Simulation summary

compound	space group	system	theory	remark	energy relative to the P3m1 ordering with 20% unlike pairs [meV per atom]
Ga4NP2As	P3m1	P3m1 order with 10% unlike pairs	GFN1-xTB (tight binding)	-	2.562
MgCd2HgTe4	P3m1	P3m1 order with 10% unlike pairs	LDA	-	-0.835
CdMg2ZnS4	P3m1, trigonal	P3m1 ordering, 40% unlike pairs	LDA	doubtful: it includes the strain energy of another functional's geometry	-0.197
WTiSi2C4	P3m1, trigonal	P3m1 ordering, 10% unlike pairs	HSE06	doubtful: it includes the strain energy of another functional's geometry	12.47
In2Ga3Al3As8	P3m1, trigonal	P3m1 ordering, 0% unlike pairs	PET-MAD-S 1.6+D3(BJ) (machine-learned potential)	-	-1.669
HfWSi2C4	P3m1, trigonal	P3m1 ordering, 10% unlike pairs	vdW-DF2	doubtful: it includes the strain energy of another functional's geometry	-20.77
Hf2TiSiC4	P3m1, trigonal	P3m1 ordering, 10% unlike pairs	HSE06	-	-42.51
MgCdHg2Se4	P3m1, trigonal	P3m1 ordering, 40% unlike pairs	SCAN+rVV10	doubtful: it includes the strain energy of another functional's geometry	2.638
Hf2ZrSiC4	P3m1, trigonal	P3m1 ordering, 10% unlike pairs	SevenNet-0 (machine-learned potential)	-	3.278
MgHg4S5	P3m1	P3m1 order with 10% unlike pairs	optB88-vdW	doubtful: it includes the strain energy of another functional's geometry	-0.852